First-principles data

Crystal	Symmetry	System	Theory	ΔEf [eV]
LiFeAl4O8	F-43m	neutral O vacancy, O-rich	r²SCAN+U	4.84
zinc monoxide	F4̄3m	neutral zinc vacancy, under zinc-rich conditions	r²SCAN+rVV10	6.23
Ba₂ZrWO₆	Fm3̄m	neutral oxygen vacancy, under oxygen-rich conditions	r2SCAN	6.39
InGaAs2	I-42d	neutral In vacancy, In-rich	r²SCAN+rVV10	3.64
CaSnI₄	P2/m	neutral tin vacancy, under tin-rich conditions	r2SCAN	2.28
LiBTeO₅	P1̄	neutral oxygen vacancy, under oxygen-rich conditions	r2SCAN	1.96
Si₃As₂O₉	I4̄3m	neutral oxygen vacancy, under oxygen-rich conditions	r2SCAN	2.56
Sr₈MgAl₃Nb₄O₂₄	Pm3̄m	neutral oxygen vacancy, under oxygen-rich conditions	r2SCAN	0.19
ScZn	Pm3̄m	neutral scandium vacancy, under scandium-rich conditions	r2SCAN	0.50
orthorhombic yttrium tungstate	-	neutral tungsten vacancy, under tungsten-rich conditions	r2SCAN	13.35
Cs₁₂Ag₅CuSnTa₅Te₂₀Se₄	F222	neutral silver vacancy, under silver-rich conditions	r²SCAN+rVV10	1.27
Bi₂MgTe₄	C2/m	neutral magnesium vacancy, under magnesium-rich conditions	r²SCAN+rVV10	2.68
LiAlSi₂N₄	Pc	neutral nitrogen vacancy, under nitrogen-rich conditions	r2SCAN	5.71
Lu7SnW11SbO48	P1	neutral O vacancy, O-rich	r2SCAN	2.18
NaSr₄SiS₄	Pban	neutral sulfur vacancy, under sulfur-rich conditions	r2SCAN	5.04
Bi₃Ni₃O₁₁	Pn3̄	neutral oxygen vacancy, under oxygen-rich conditions	r2SCAN	0.86
NaLiCuP	Pmn2₁	neutral copper vacancy, under copper-rich conditions	r2SCAN	1.03
CaGaN	P4/nmm	neutral N vacancy, N-rich	r2SCAN	1.42
Ca₈W₇TeO₃₂	P4̄	neutral oxygen vacancy, under oxygen-rich conditions	r2SCAN	1.31
ordered Ni₂Ge₀.₅Si₀.₅	P6̄m2	neutral nickel vacancy, under nickel-rich conditions	r2SCAN	-0.23
BiAl(BO₃)₂	R3̄	neutral oxygen vacancy, under oxygen-rich conditions	r2SCAN	6.06
Ca3Mg2As2Te2	R-3m	neutral Te vacancy, Te-rich	r²SCAN+rVV10	4.52
Gd₂₅Rh₅₃	R3	neutral rhodium vacancy, under rhodium-rich conditions	r2SCAN	0.16
Sc₆Cu₁₇Al₇	Fm3̄m	neutral copper vacancy, under copper-rich conditions	r2SCAN	-0.30